{"compound": "Si(100)-(2×1) slab fully H-capped at the dimers, one H per dimer atom", "system": "etch step Cl2(g) → Cl (on a further Si) + Cl (on the site's own Si and its neighbour Si), with the surface's Si-Si (the named bond) parted (the first reaction of Cl2 near the Si-Si dimer bond of (*Si)2(*SiH)SiCl), 1.18 nm² supercell", "method": "transition-state theory on rev-vdW-DF2//r2SCAN+rVV10", "remark": "r2SCAN+rVV10 missed its lab check on barriers; another bond may react more easily", "log10 of the rate of crossing the barrier in s⁻¹ (from the gas at 1 Torr, per free site, 25 °C)": 1.5, "log10 of the rate of crossing the barrier in s⁻¹ (from the gas at 1 Torr, per free site, 250 °C)": 2.0, "log10 of the rate of crossing the barrier in s⁻¹ (from the gas at 1 Torr, per free site, 600 °C)": 2.5, "log10 of the rate constant of crossing the barrier in s⁻¹ (from the adsorbed state, 25 °C)": 7.0, "log10 of the rate constant of crossing the barrier in s⁻¹ (from the adsorbed state, 250 °C)": 9.2, "log10 of the rate constant of crossing the barrier in s⁻¹ (from the adsorbed state, 600 °C)": 10.4}
{"compound": "HfO2/N-incorporated SiO2 on (001) silicon", "system": "O atom (bonded to 2 Si at 1.69 to 1.75 Å and 1 Hf at 2.31 Å; 0.2 Å into the amorphous SiO2 from the SiO2/HfO2 interface nearest the channel's lower face) in a stack", "method": "DFT-HSE06", "remark": "one small model of the interface", "intrinsic-atomic-orbital (IAO) charge of O (ground state) [e]": -0.89}
{"compound": "amorphous indium gallium zinc oxide with an atomic ratio of In:Ga:Zn = 1:3:2", "system": "Zn atom (neighbours O at 1.89, 1.94 and 1.99 Å; H at 1.68 Å; nearest metal Ga at 3.16 Å; 1.68 Å from the defect) at an O vacancy holding one H (charge 0; as H on metal; the missing O was bonded to 2 Ga and 1 Zn; nearest metals Ga at 1.6 Å, Ga at 1.9 Å, Zn at 2.2 Å, Ga at 3.2 Å and Ga at 3.3 Å)", "method": "DFT-r2SCAN", "remark": "a learned potential made the glass; this form is never the stable one in HSE06", "net s spin on the atom (in its PAW sphere) [electrons]": 0.017, "net p spin on the atom (in its PAW sphere) [electrons]": 0.027, "net d spin on the atom (in its PAW sphere) [electrons]": 0.014}
{"compound": "first intermediate in the aqueous cleavage of the Si-O bond of Si(OSiH3)2(NH2)-OSiH3 (a cluster model of silicon oxynitride) by HF2⁻", "system": "3 further explicit waters, etchant at 1 mol/L, associative path; at this point: adduct", "method": "B3LYP-D4/C-PCM", "Si-O distance (bond to the leaving group) [Å]": 1.669, "Si-F distance (new bond) [Å]": 1.738, "angle between the new bond and the bond to the leaving group [degrees]": 91}